First-principles data

cubic NaSn3 [#221], +2.4% axial strain along [001] at fixed cross-section; MACE-MPA-0 (machine-learned potential) (remark: without LO-TO splitting); highest zone-center phonon: 148 cm-1
SnSi2Ge3 [P3m1]; DFT (LDA); bulk modulus: 72 GPa
zinc blende cobalt mononitride; PET-OMAD-S (machine-learned potential) (remark: without LO-TO splitting); highest zone-center phonon: 622 cm-1
trigonal MgCo4O5 [#156]; PBE+U; largest spin moment on one atom: 2.690 μB
tetragonal ordered W0.5Mo0.5O3 [#99]; DFT (r2SCAN); energy relative to the P4/nmm order with 100% unlike pairs: -1.769 meV/atom
trigonal ordered GaP0.5As0.5 [#156], -1% (10-10) biaxial strain; PET-OMat-S (machine-learned potential); energy relative to the unstrained cell: 2.051 meV/atom; mean in-plane stress, positive in tension: -1.490 GPa
BiSb5Se9, two-dimensional (2D) nanosheet, +2.4% in-plane uniaxial strain perpendicular to the shortest lattice vector, other dimensions fixed; WC (remark: doubtful); hole mass (harmonic mean over directions): 0.653 m_e
Zn3SeTe2 [P-3m1]; DFT-PBE; density: 6.530 g/cm³; mean distance to the nearest neighbour: 2.791 Å; lattice constant a: 3.961 Å; lattice constant c: 9.925 Å; mean distance from the Zn site to its 6 nearest neighbours: 2.824 Å
MoWS2Se2 [P-6m2]; PBE+D3(BJ); density: 7.512 g/cm³; mean distance to the nearest neighbour: 2.466 Å; lattice constant a: 3.209 Å; lattice constant c: 12.44 Å; mean distance from the W site to its 6 nearest neighbours: 2.420 Å
211 MAX phase vanadium aluminium carbide, +2.4% axial strain along [11-20] at fixed cross-section; DFT-PBEsol; density of states within about 0.2 eV of the Fermi level: 0.573 states/eV per atom; energy relative to the unstrained cell: 6.904 meV/atom; uniaxial stress, positive in tension: 8.041 GPa
bcc columbium, +0.75% (001) biaxial strain; WC; density of states within about 0.2 eV of the Fermi level: 1.486 states/eV per atom; mean Fermi velocity: 5.678 10⁵ m/s
IrV3O6 [R3m], -1.5% biaxial strain in the (0001) plane; PET-OMAD-S (machine-learned potential); energy relative to the unstrained cell: 5.289 meV/atom; mean in-plane stress, positive in tension: -2.731 GPa
WCr2B3 [Amm2], -1% biaxial strain in the (001) plane; DFT-PBEsol; density of states within about 0.4 eV of the Fermi level: 0.612 states/eV per atom; energy relative to the unstrained cell: 3.651 meV/atom; mean in-plane stress, positive in tension: -6.501 GPa
rhombohedral PbSi4C5 [#160], +1% axial strain along [0001] at fixed cross-section; DFT-PBE; energy relative to the unstrained cell: 1.550 meV/atom; uniaxial stress, positive in tension: 4.226 GPa
tetragonal Bi2ScAlO6 [#123], at 8 GPa; DFT (r2SCAN); change in volume: -3.937 %
MgBa2Ca2Pd3O8 [P4/mmm]; MACE-MPA-0 (machine-learned potential) (remark: without LO-TO splitting); highest zone-center phonon: 761 cm-1
orthorhombic Cs2SnBr3I3 [#42], +0.75% (001) biaxial strain; DFT-PBE; energy relative to the unstrained cell: 0.124 meV/atom; mean in-plane stress, positive in tension: 0.074 GPa
orthorhombic Ca3PbF8 [#65], +3% (001) biaxial strain; PET-MAD-S 1.6 (machine-learned potential); volume: 14.9 Å³/atom
monoclinic InGaAl4N6 [#8]; DFT-PBEsol (remark: doubtful); hole mass (harmonic mean over directions): 0.871 m_e
orthorhombic Ba2BiTaO6 [#38]; DFT (r2SCAN); density: 7.481 g/cm³; mean distance to the nearest neighbour: 2.141 Å; lattice constant a: 8.312 Å; lattice constant b: 6.339 Å; lattice constant c: 6.408 Å; mean distance from the Ba site to its 3 nearest neighbours: 2.767 Å
trigonal PtSe2 (platinum(IV) selenide) [#164], at the lattice parameters of PtS2; DFT (r2SCAN); density of states within about 0.2 eV of the Fermi level: 0.235 states/eV per atom
HfWC2 [R-3m]; DFT (LDA) (remark: without LO-TO splitting); highest zone-center phonon: 716 cm-1
tetragonal Nb2Se5 [#139], at 4 GPa; AM05; density of states within about 0.2 eV of the Fermi level: 0.465 states/eV per atom
monoclinic Sc3AlO6 [#8], uniaxial strain ε = +0.8% along [010]; rigid-ion Morse (force field); energy relative to the unstrained cell: 0.559 meV/atom; uniaxial stress, positive in tension: 1.949 GPa